Calculated properties

Task: estimate the r2SCAN+SOC result for substitutional Sn on the Ge site (Sn(Ge)) (site 2 of 3) in monoclinic Ge4LaRh2Y (C2/m, No. 12) (substitution level 1/16).
Answer: D(E) averaged from about 0.4 eV below to about 0.4 eV above EF 0.394 states/eV per atom

Task: estimate the optPBE-vdW result for hexagonal Rh2Ta (P6_3/mmc, No. 194).
Answer: D(E) averaged from about 0.4 eV below to about 0.4 eV above EF 0.770 states/eV per atom

Task: estimate the r²SCAN result for monoclinic OS2Se3Sn4Te2 (Pm, No. 6).
Answer: D(E) averaged from about 0.4 eV below to about 0.4 eV above EF 0.212 states/eV per atom

Task: estimate the HSE result for a neutral N vacancy (V(N)) (next to 3 Hf and 3 Zr) in trigonal ordered Hf0.5Zr1.5SnN (P3m1, No. 156) (simulation box of 32 atoms).
Answer: D(E) averaged from about 0.4 eV below to about 0.4 eV above EF 0.397 states/eV per atom

Task: estimate the r²SCAN result for hexagonal La2Rh3Zn (P6_3/mmc, No. 194).
Answer: D(E) averaged from about 0.4 eV below to about 0.4 eV above EF 0.561 states/eV per atom

Q: What does GGA-PBEsol give for Ca4Ag3PdZn2 (C2)?
A: The D(E) averaged from about 0.4 eV below to about 0.4 eV above EF is 0.537 states/eV per atom and the energy of mixing ΔE_mix (reference states: Ca2Pd2Zn and Ca2Ag2Zn, both in space group Immm) is 4.47 meV per atom.

Q: What does rev-vdW-DF2 give for triclinic Bi2Pd2Sr (P-1, No. 2)?
A: The D(E) averaged from about 0.4 eV below to about 0.4 eV above EF is 0.472 states/eV per atom.

Q: What does r²SCAN give for Ge substituting for Sb in CuSbF6 (Fm-3m) (1 in 4)?
A: The D(E) averaged from about 0.4 eV below to about 0.4 eV above EF is 0.257 states/eV per atom, the spin polarization near EF is -80.02 %, the M_tot per cell is 1.002 Bohr magnetons and the maximum spin magnetic moment on a single atom is 0.315 Bohr magnetons.